We ran r2SCAN on PtNi5Fe (Imm2) (remark: doubtful: it includes the strain energy of another functional's geometry) and found that its ΔE_mix vs. Immm FeNi6 and Immm FePt6 is -16.54 meV per atom.